Calculations on Hg substituting for In (site 2 of 3) in Pt3In2 [P63/mmc] (1 in 16) with r²SCAN yield a lattice constant a of 5.607 Å, a lattice constant c of 13.88 Å, a mean distance from the doped site to its 6 nearest neighbours of 2.788 Å and a change in volume per atom of 0.162 %. Calculations on a neutral Ti vacancy (V_Ti) (next to 3 N) in Ti3GaCN [No. 164] (48 atoms/cell) with GGA-PBEsol yield a density of states within about 0.4 eV of the Fermi level of 0.370 states/eV per atom. Calculations on ordered ZrSn0.5Si0.5Te [No. 115] with HSE yield a calculated gap between filled and empty levels of 0.000 eV. Calculations on a neutral Sc vacancy (V_Sc) in a sheet of ScInS3 (20 atoms/cell) with BLYP yield a net spin moment of the cell of 1 μB.